First-principles data

Compound	Symmetry	Functional	Compression modulus [GPa]
monoclinic Ag2 Al2 S3 Te1	C2	r²SCAN	60
trigonal ordered Mg0.5Zn0.5O	P3m1	r2SCAN+rVV10	139
Sc6AsS3	C2/m	r²SCAN	80
rhombohedral Ga3 Ru4 W1	R-3m	r²SCAN	252